{"compound": "WBeSi10C12", "space_group": "P-42m, tetragonal", "method": "HSE06 hybrid DFT", "computed band gap including spin-orbit coupling [eV]": 2.27}
{"compound": "Ti16NiPt16Ge16", "space_group": "I-43m, cubic", "method": "HSE06 hybrid DFT", "computed band gap including spin-orbit coupling [eV]": 1.25}
{"compound": "Sr16Sn7WO32", "space_group": "P2/m, monoclinic", "method": "r²SCANh", "computed band gap including spin-orbit coupling [eV]": 1.21, "ρ [g/cc]": 5.90, "decomposition energy (negative if stable) [meV/atom]": 39}
{"compound": "Zn20Al19Sb3As20S18", "space_group": "Cm, monoclinic", "method": "r²SCANh", "computed band gap including spin-orbit coupling [eV]": 1.36, "ρ [g/cc]": 4.06, "decomposition energy (negative if stable) [meV/atom]": 45}
{"compound": "Ca2Bi3SbO12", "space_group": "P312, trigonal", "method": "HSEsol", "computed band gap including spin-orbit coupling [eV]": 3.23, "ρ [g/cc]": 6.74, "decomposition energy (negative if stable) [meV/atom]": 43}
{"compound": "Bi3NiGe2Sb3O18", "space_group": "P321, trigonal", "method": "HSE06 hybrid DFT", "computed band gap including spin-orbit coupling [eV]": 1.97}
{"compound": "TlBa6Lu2Ta3O18", "space_group": "I4/m", "method": "HSEsol", "computed band gap including spin-orbit coupling [eV]": 4.40, "ρ [g/cc]": 8.50, "decomposition energy (negative if stable) [meV/atom]": -1}
{"compound": "Sr16PtTe15O64", "space_group": "P2, monoclinic", "method": "HSE06 hybrid DFT", "computed band gap including spin-orbit coupling [eV]": 2.06}
{"compound": "ordered InSb0.125As0.875", "space_group": "F-43m, cubic", "method": "HSE06+D3", "computed band gap including spin-orbit coupling [eV]": 0.23, "ρ [g/cc]": 5.79, "decomposition energy (negative if stable) [meV/atom]": 14}
{"compound": "Ag16Cu7Rh(PO4)8", "space_group": "P1", "method": "HSE06 hybrid DFT", "computed band gap including spin-orbit coupling [eV]": 1.25}
{"compound": "Ca36IrN11Te18", "space_group": "P321, trigonal", "method": "HSEsol", "computed band gap including spin-orbit coupling [eV]": 2.17, "ρ [g/cc]": 4.19, "decomposition energy (negative if stable) [meV/atom]": 21}
{"compound": "Mg31HgSe31", "space_group": "P4mm, tetragonal", "method": "HSE06 hybrid DFT", "computed band gap including spin-orbit coupling [eV]": 2.61}
{"compound": "BiPt2P7F24", "space_group": "R3m", "method": "HSE06+D3", "computed band gap including spin-orbit coupling [eV]": 3.96, "ρ [g/cc]": 3.66, "decomposition energy (negative if stable) [meV/atom]": 108}
{"compound": "HgZn3Ge4I16", "space_group": "Pm", "method": "HSE06 hybrid DFT", "computed band gap including spin-orbit coupling [eV]": 2.50}
{"compound": "TlCu7Al6O14", "space_group": "R-3, rhombohedral", "method": "HSE06 hybrid DFT", "computed band gap including spin-orbit coupling [eV]": 2.69}
{"compound": "Ag16Hg8PdGe8S31", "space_group": "P1, triclinic", "method": "r²SCANh", "computed band gap including spin-orbit coupling [eV]": 1.81, "ρ [g/cc]": 5.68, "decomposition energy (negative if stable) [meV/atom]": 22}
{"compound": "La15Cu16InO16S16", "space_group": "I4mm, tetragonal", "method": "HSE06 hybrid DFT", "computed band gap including spin-orbit coupling [eV]": 1.57}
{"compound": "Au18Al17AsS36", "space_group": "P-3m1", "method": "B3LYP", "computed band gap including spin-orbit coupling [eV]": 2.68, "ρ [g/cc]": 5.88, "decomposition energy (negative if stable) [meV/atom]": 46}
{"compound": "ordered CsAcTa1.5Nb0.5O7", "space_group": "P4mm, tetragonal", "method": "HSE06 hybrid DFT", "computed band gap including spin-orbit coupling [eV]": 3.07}
{"compound": "BiTa6O10(AsO4)5", "space_group": "P-4, tetragonal", "method": "HSE06 hybrid DFT", "computed band gap including spin-orbit coupling [eV]": 3.10}
{"compound": "ordered In0.875Al0.125P", "space_group": "F-43m, cubic", "method": "HSE06 hybrid DFT", "computed band gap including spin-orbit coupling [eV]": 1.62, "ρ [g/cc]": 4.48, "decomposition energy (negative if stable) [meV/atom]": 11}
{"compound": "K2NaSc9In6Se18", "space_group": "Cmcm", "method": "HSE06 hybrid DFT", "computed band gap including spin-orbit coupling [eV]": 1.05}
{"compound": "AgPb2Nb3O10", "space_group": "Imm2, orthorhombic", "method": "HSE06 hybrid DFT", "computed band gap including spin-orbit coupling [eV]": 2.52}
{"compound": "ordered Na0.5Li2.5Ga4SbTe6", "space_group": "P1, triclinic", "method": "HSE06 hybrid DFT", "computed band gap including spin-orbit coupling [eV]": 1.65}
{"compound": "NiAl2GeO6", "space_group": "R3", "method": "r²SCAN+U", "computed band gap including spin-orbit coupling [eV]": 4.39}
{"compound": "Mg7HfSn7GeF48", "space_group": "P1, triclinic", "method": "HSE06 hybrid DFT", "computed band gap including spin-orbit coupling [eV]": 4.73}
{"compound": "Ag4Hg4V3O12(AsO4)", "space_group": "C2, monoclinic", "method": "HSE06 hybrid DFT", "computed band gap including spin-orbit coupling [eV]": 2.49}
{"compound": "Sn7Ge15IrO44(PO4)", "space_group": "P1", "method": "r²SCANh", "computed band gap including spin-orbit coupling [eV]": 1.75, "ρ [g/cc]": 5.18, "decomposition energy (negative if stable) [meV/atom]": 88}
{"compound": "Lu11CuTa4O28", "space_group": "P1", "method": "r²SCANh", "computed band gap including spin-orbit coupling [eV]": 1.82, "decomposition energy (negative if stable) [meV/atom]": 49}
{"compound": "Li24Hf12AsN23", "space_group": "R3, rhombohedral", "method": "HSE06 hybrid DFT", "computed band gap including spin-orbit coupling [eV]": 2.39}
{"compound": "Pr8CoV3O16(AsO4)4", "space_group": "I-4, tetragonal", "method": "HSE06 hybrid DFT", "remark": "4f levels left out", "computed band gap including spin-orbit coupling [eV]": 2.84}
{"compound": "Mg30HgZnSe32", "space_group": "Pm-3m, cubic", "method": "HSE06 hybrid DFT", "computed band gap including spin-orbit coupling [eV]": 1.64}